Computed values

Be5 Pd1 (F4̄3m), biaxial ε∥ = -0.5%, (110) plane; PBE; volume: 8.9 Å³/atom
GeSiO4 (P21); LDA; volume: 13.8 Å³/atom
copper metastannate (CuSnO₃) (C2/m); PBEsol; volume: 12.2 Å³/atom
W2Mo2SeTe7 (P3m1), -1% biaxial strain in the (0001) plane; rev-vdW-DF2; volume: 24.4 Å³/atom